Relaxed structures from a DFT study of the aqueous equilibrium [RhCl(H2O)5]²⁺ ⇌ [RhCl(OH)(H2O)4]⁺ + H⁺

They can include metastable forms and fragments. Learned potentials proposed many of the starting structures.

A dissolved species (1 Cl, 9 H, 5 O and 1 Rh atoms, charge +1, singlet), relaxed in B3LYP-D4 in a continuum of water:
16
pbc="F F F"
Rh -0.066 -0.048 -0.171
Cl -1.69 -0.713 -1.685
O -1.418 -0.313 1.466
O 1.396 0.608 1.203
O -0.632 1.919 -0.372
O 1.288 0.185 -1.579
O 0.598 -1.974 0.109
H -1.49 0.481 2.024
H 0.854 0.051 -2.436
H -1.509 2.014 -0.788
H 1.233 -2.211 -0.593
H 2.205 0.885 0.737
H -0.105 -2.648 0.069
H -0.012 2.38 -0.969
H -2.328 -0.51 1.181
H 1.677 -0.106 1.803

A dissolved species (1 Cl, 9 H, 5 O and 1 Rh atoms, charge +1, singlet), relaxed in B3LYP-D4 in a continuum of water:
16
pbc="F F F"
Rh -0.184 -0.029 0.081
Cl -1.874 0.872 1.386
O 1.347 -0.882 -1.096
O -1.442 -0.614 -1.313
O -0.369 -1.866 0.99
O 1.287 0.508 1.54
O 0.087 1.752 -0.908
H -0.712 -1.815 1.901
H 2.011 1.044 1.172
H -2.333 -0.34 -1.045
H 1.971 -0.215 -1.435
H -0.248 2.521 -0.411
H 0.972 -1.308 -1.887
H -0.42 1.74 -1.742
H -1.014 -2.408 0.498
H 0.921 1.039 2.269

A dissolved species (1 Cl, 9 H, 5 O and 1 Rh atoms, charge +1, singlet), relaxed in B3LYP-D4 in a continuum of water:
16
pbc="F F F"
Rh -0.084 -0.058 -0.203
Cl -0.79 -1.44 -1.925
O 0.065 1.492 -1.406
O -0.153 -1.631 1.248
O -2.045 0.384 0.254
O 1.886 -0.482 -0.596
O 0.512 1.231 1.359
H 1.238 0.862 1.892
H 2.014 -1.339 -1.043
H -2.111 1.049 0.965
H -0.234 1.214 -2.286
H -1.065 -1.837 1.522
H -2.525 0.765 -0.503
H 0.214 -2.475 0.932
H 2.23 0.189 -1.217
H 0.848 2.076 1.008

A dissolved species (1 Cl, 9 H, 5 O and 1 Rh atoms, charge +1, singlet), relaxed in B3LYP-D4 in a continuum of water:
16
pbc="F F F"
Rh -0.146 0.212 -0.033
Cl -0.882 2.406 0.126
O 0.951 0.68 -1.712
O -1.661 -0.307 -1.176
O 1.582 0.624 1.159
O -1.224 -0.293 1.643
O 0.478 -1.802 -0.129
H 1.692 0.061 -1.852
H 0.388 0.593 -2.505
H -2.247 0.462 -1.262
H 1.541 0.202 2.035
H 1.704 1.573 1.337
H -2.073 -0.696 1.379
H -1.463 0.482 2.183
H -0.046 -2.297 -0.785
H 1.405 -1.901 -0.408

A dissolved species with 12 outer waters (1 Cl, 33 H, 17 O and 1 Rh atoms, charge +1, singlet), relaxed in B3LYP-D4 in a continuum of water:
52
pbc="F F F"
Rh -0.599 0.555 0.836
Cl -1.209 2.757 1.384
O 0.63 1.316 -0.617
O -2.127 0.428 -0.465
O 1.057 0.628 2.135
O -1.803 -0.219 2.33
O -0.069 -1.415 0.42
H 1.394 0.711 -0.863
H 0.113 1.489 -1.447
H -2.854 0.973 -0.125
H 0.762 0.547 3.084
H 1.567 1.491 2.036
H -2.154 -1.133 2.08
H -2.613 0.349 2.482
H -0.201 -1.77 -0.504
H 0.88 -1.584 0.646
O 2.43 2.835 1.746
H 2.995 2.632 0.956
H 1.787 3.493 1.438
O -0.33 -2.607 -1.95
H 0.378 -2.242 -2.541
H -0.092 -3.537 -1.809
O -1.147 1.533 -2.614
H -1.674 1.107 -1.866
H -1.54 2.407 -2.762
O 1.62 -1.419 -3.426
H 2.137 -1.956 -4.045
H 1.102 -0.774 -3.982
O 2.715 -0.159 -1.261
H 2.425 -0.662 -2.06
H 2.783 -0.798 -0.52
O 2.529 -1.477 1.159
H 2.94 -2.137 1.737
H 2.247 -0.728 1.73
O -2.832 -2.55 1.667
H -2.215 -3.278 1.836
H -2.891 -2.481 0.675
O -0.122 0.228 4.495
H 0.187 -0.549 4.987
H -0.86 -0.094 3.933
O -2.988 -2.029 -0.992
H -2.715 -1.086 -0.803
H -2.209 -2.384 -1.46
O 0.032 0.297 -4.749
H -0.436 0.76 -4.01
H 0.487 0.998 -5.239
O -3.855 1.446 2.619
H -3.328 2.225 2.359
H -4.119 1.615 3.537
O 4.034 2.119 -0.353
H 4.129 2.788 -1.047
H 3.625 1.343 -0.797
